formula; case; method; remark; molecular adsorption energy (negative if bound) [eV]
bare amorphous HfO2; (1-ethyl-1,4-cyclohexadiene)(ethylbenzene)ruthenium adsorbed, 1.19 nm² cell; rev-vdW-DF2//r2SCAN+rVV10; "this method missed its lab check on desorption; one patch of a glass that a learned potential made"; -1.41
pristine Ru(0001); "H2O adsorbed on a full inhibitor layer of CF3COOH (bound by CF3COOH → C2O2F3* + ½ H2; 6.3 per nm²), slab cell with a surface area of 1.57 nm²"; optB88-vdW//r2SCAN+rVV10; r2SCAN+rVV10 missed its lab check on layers' densities and losses; -1.09
clean (100) surface of TiN; "RuO4 adsorbed on a full inhibitor layer of butyltrihydroxysilane (bound by Si(nBu)(OH)3 → SiC4H11O3* + ½ H2; 5.6 per nm²), slab cell with a surface area of 1.78 nm²"; r2SCAN+rVV10; not checked against measurements; -0.63
amorphous SiO2 film surface with an areal OH density of 4.1/nm²; hydridodimethylaluminium adsorbed, slab cell with a surface area of 1.45 nm²; r2SCAN+rVV10; "not checked against measurements; one patch of a glass that a learned potential made; the slab has a lower form"; -1.38
pristine Cu(111); "(cyclopentadienyl)trimethoxohafnium adsorbed on a full inhibitor layer of acetic acid (bound by AcOH → C2H3O2* + ½ H2; 6.7 per nm²), slab cell with a surface area of 1.48 nm²"; rev-vdW-DF2//r2SCAN+rVV10; not checked against measurements; -0.38
pristine Mo(110); "MoO2Cl2 adsorbed on a full inhibitor layer of tris(dimethylamino)(methyl)silane (bound by SiMe(NMe2)3 → SiC5H15N2* + C2H6N*; 1.3 per nm²), less one molecule per cell,, slab cell with a surface area of 1.54 nm²"; rev-vdW-DF2//r2SCAN+rVV10; not checked against measurements; -4.86
(NH2 + H)/Si(100)-(2×1) (1 NH2 and 1 H per dimer, all NH2 on the same side of the row); bis(cyclopentadienyl)ruthenium adsorbed, slab cell with a surface area of 1.18 nm²; optB88-vdW//r2SCAN+rVV10; not checked against measurements; -0.78
amorphous Si3N4, surface groups: 4.3 NH2/nm² + 4.3 NH/nm²; "tetrakis(dimethylamido)hafnium adsorbed on a full inhibitor layer of benzoic acid (bound by PhCOOH + NH2* → C7H5O2* + NH3; 4.3 per nm²), less one molecule per cell,, slab cell with a surface area of 1.16 nm²"; r2SCAN+rVV10; "not checked against measurements; one patch of a glass that a learned potential made; the slab has a lower form"; -0.72
pristine W(110); "tetrakis(dimethylamido)hafnium adsorbed on a full inhibitor layer of aniline (bound by aniline → C6H6N* + ½ H2; 2.7 per nm²), less one molecule per cell,, slab cell with a surface area of 1.48 nm²"; rev-vdW-DF2//r2SCAN+rVV10; not checked against measurements; -0.88
wurtzite CoO(0001) with 5.7 bridging OH per nm² (a model of cobalt's native oxide), carrying the product of O-H* + Mo(NMe2)4 → O-Mo(NMe2)3* + HNMe2; H2 adsorbed, slab cell with a surface area of 1.40 nm²; HSE06-D3(BJ)//r2SCAN+rVV10; "not checked against measurements; the precursor's own reaction is doubtful; the reference surface relaxed to a lower form"; -0.13
bare cubic TaN(100), distorted; Mo(C6H6)2 adsorbed, slab cell with a surface area of 1.54 nm²; optB88-vdW//r2SCAN+rVV10; "not checked against measurements; a lower, reacted state exists; a structure isn't fully relaxed; its electronic state is in doubt; the ideal slab's distortion is peculiar to this cell"; -0.95
clean β-Mo2N-type tetragonal W2N(001); "bis(ethylcyclopentadienyl)ruthenium adsorbed on a full inhibitor layer of (dimethylamino)trimethylsilane (bound by SiMe3(NMe2) → SiC5H14N* + ½ H2; 2.0 per nm²), slab cell with a surface area of 1.46 nm²"; rev-vdW-DF2//r2SCAN+rVV10; "not checked against measurements; its electronic state is in doubt; the slab has a lower form"; -0.91